Q: What does HISS give for the V(Ge)–B(Si) pair in zinc blende SiGe (an ordered alloy, net spin 0 μB at charge -1 and 1 μB at charge -2) (remark: the same atoms are lower as another defect; the spin is unsure; a lower electronic state was found; the pair isn't bound at some charges; such values missed their lab check)?
A: The FWHM at 0 K of the luminescence from hole capture by a centre of charge -2 is 0.03 eV.

Q: What does ωB97M-V/SMD//B3LYP-D4 with 12 explicit outer waters give for the aqueous [Ru(C7H4O3)(H2O)4]⁺ ion (octahedral, doublet, ligand bound by 1 carboxyl O and 1 phenolic O; ligand, in any protonation state: salicylate)?
A: The net IAO charge on the outer-sphere waters is 0.45 e.

Task: estimate the LDA result for GdScO3 (perovskite) ((001) film at -3% biaxial strain, space group P21/m, pseudocubic axes a ≤ b) (remark: the same calculation in PBEsol on the r2SCAN+rVV10 structure missed its lab check).
Answer: high-frequency dielectric constant along a 4.99, high-frequency relative permittivity ε∞ in the b direction 4.70 and ε∞ (E ∥ c) 4.99

Q: What does transition-state theory on r²SCAN+rVV10 give for ZrCl4 adsorbed on a full inhibitor layer of (dimethylamino)trimethylsilane (bound by SiMe3(NMe2) + H* → SiC3H9* + C2H7N; 2.8 per nm²), less one molecule per cell, on a-SiO2 with an OH site density of 4.1 sites/nm² (1.45 nm² cell) (remark: not checked against measurements; one patch of a glass that a learned potential made; the slab has a lower form; with estimated vibrations)?
A: The Ea(molecular desorption, 250 °C) in the Arrhenius rate law is 0.95 eV, the base-10 logarithm of the Arrhenius A factor for non-dissociative desorption in s⁻¹ at 250 °C is 17.4, the log10 of the molecular desorption rate constant in s⁻¹ at 150 °C is 6.1, the log10 of the molecular desorption rate constant in s⁻¹ at 250 °C is 8.3 and the log10 of the molecular desorption rate constant in s⁻¹ at 350 °C is 9.7.